DFT results

When the (001) surface of Pb2CdS3 (Immm) (6.1 Å film) is calculated with HSEsol, the CBM depth below vacuum is 4.2 eV.
When a Zr-for-Ti substitution in TiMo2 (No. 139) (1-in-9 replacement) is calculated with PBEsol, the energy of substitution is 0.4 eV.
We ran PBEsol+DMFT on the (110) facet of CrMn2Si (No. 123) (3.9 Å thick layer) and found that its computed VBM–CBM gap is 0.0 eV.
When a Sn-for-Al substitution (11-fold site) in Fe5Al8 (No. 217) (1-in-16 replacement) is calculated with HSE06, the density of states within about 0.4 eV of the Fermi energy is 0.299 states/eV per atom, the spin polarization near the Fermi level is -12.53 %, the total spin magnetic moment of the cell is 21.43 μB and the maximum local spin moment is 2.827 μB.
When Cd substituting for In in Ba2InGa3Ge4 (P-4m2) (1 in 4) is calculated with PBEsol (remark: doubtful), the energy of substitution is -0.2 eV.
We ran rev-vdW-DF2 on the (100) facet of Ti2Pt (No. 139) (6.3 Å thick layer) and found that its vacuum work function is 3.8 eV.
When a Rh-for-Co substitution in Heusler FeCo2Ge (No. 225) (1-in-16 replacement) is calculated with r2SCAN, the total spin magnetic moment of the cell is 48 μB and the maximum local spin moment is 3.144 μB.
We ran HSE06 on Y2PdSe (R-3m) and found that its density of states within about 0.4 eV of the Fermi energy is 0.524 states/eV per atom.